{"compound": "Sb2S3", "system": "sheet, +2.25% biaxial strain in its plane", "method": "PBEsol", "ionisation energy [eV]": 5.46}
{"compound": "W3S4Se2", "system": "free-standing 2D crystal", "method": "HSE06@PBE", "remark": "doubtful", "ionisation energy [eV]": 5.41}
{"compound": "InGaSe2", "system": "free-standing 2D crystal, cell parameters taken from InGaS2", "method": "PBEsol+D3", "remark": "doubtful", "ionisation energy [eV]": 5.52}
{"compound": "MgCdCl4", "system": "free-standing 2D crystal, uniaxial ΔL/L0 = +1% along the in-plane direction orthogonal to a shortest lattice vector", "method": "HSE06@PBE", "ionisation energy [eV]": 8.93}
{"compound": "HgZnCl4", "system": "free-standing 2D crystal", "method": "PBE+D3", "ionisation energy [eV]": 7.43}
{"compound": "BiSbTe3", "system": "free-standing 2D crystal", "method": "PBE", "ionisation energy [eV]": 5.11}
{"compound": "ScSbSeTe2", "system": "free-standing 2D crystal", "method": "LDA", "remark": "doubtful", "ionisation energy [eV]": 5.05}
{"compound": "BiSb3S6", "system": "sheet", "method": "PW91", "ionisation energy [eV]": 5.92}